Calculated properties

- Rb4Bi2Si2O7(CO3)2 in R-3: r²SCAN+rVV10 calculated E_gap 4.11 eV
- CaB2C2 in P4/mbm: HSE calculated E_gap 0.00 eV
- Zn4ReN5 in Cc: HSE calculated E_gap 2.71 eV
- Cs3Zn3As2P in Cmcm: HSE calculated E_gap 1.13 eV
- ZnVO3 in P-1: HSE calculated E_gap 2.49 eV
- CaMgTeSe in P21/m: an optimally tuned hybrid with spin-orbit coupling calculated E_gap 2.88 eV
- BiCuBr4 in P4122: HSE calculated E_gap 2.65 eV
- Mg3In36CrN40 in Pm: HSE calculated E_gap 0.91 eV
- Ta3Mo3N4 in P4mm: r²SCAN calculated E_gap 0.00 eV
- GaTeCl in Pca21: HSE06+D3 calculated E_gap 3.27 eV
- CsKPbTiO4 in R3: DD-r²SCANH with spin-orbit coupling calculated E_gap 6.40 eV
- Mg18Cd5SnTe24 in P2: HSEsol calculated E_gap 1.58 eV
- GeSiO4 in C2/c: HSEsol calculated E_gap 6.27 eV
- La2ThSiTe3 in P212121: HSE calculated E_gap 0.40 eV
- AgCdBr3 in R-3: HSE calculated E_gap 3.24 eV
- AlBH4 in F-43m: HSE calculated E_gap 3.38 eV